Calculated properties

Calculations on a phosphorus atom occupying an oxygen lattice site (P$_\text{O}$) in 3R-InCuO$_{2}$ (1 in 14) with LDA (remark: doubtful: it includes the strain energy of another functional's geometry) yield a substitution energy of 4.85 eV.

With optB88-vdW, we obtain for SnAuYCa(110) surface [F$\bar{4}$3m] (12.9 Å film) a work function of 3.65 eV.

With TM, we obtain for the (10-11) surface of AlB2-type CrB2 [P6/mmm] (5.8 Å film) a theoretical band gap of 0.00 eV. When bulk CrB2 (P6/mmm) is measured, the band gap is 0 eV (a metal, no gap).

Calculations on a neutral fluorine interstitial defect (F$_\text{i}$) in CoIrAcO$_{6}$ [P312] (27-atom cell) with r2SCAN (remark: doubtful: the average over energy may be far from the value at the Fermi level itself, and can even change the other way) yield a density of states within about 0.4 eV of the Fermi level of 0.444 states/eV per atom.

With r2SCAN, we obtain for a hydrogen atom occupying an oxygen lattice site (H$_\text{O}$) (site 1 of 3) in Bi$_{2}$SO$_{6}$ [C2/c] (8.33% H) a lattice constant a of 14.58 Å, a lattice constant b of 4.276 Å, a lattice constant c of 8.163 Å, a mean distance from the doped site to its nearest neighbour of 1.357 Å and a change in volume per atom of 3.692 %.

With HSE06, we obtain for Cu$_{3}$Ni$_{2}$Pt(11$\bar{2}$0) surface [P3m1] (6.5 Å film) (remark: doubtful) a work function of 4.49 eV.

With EV93, we obtain for PtRhScY [P4mm] (remark: doubtful) a density of states within about 0.2 eV of the Fermi level of 0.489 states/eV per atom and a mean Fermi velocity of 5.643 10⁵ m/s.

Calculations on Pt$_{2}$HfMgSr [I$\bar{4}$m2] with TM (remark: doubtful: it includes the strain energy of another functional's geometry) yield an energy of formation of -0.65 eV/atom.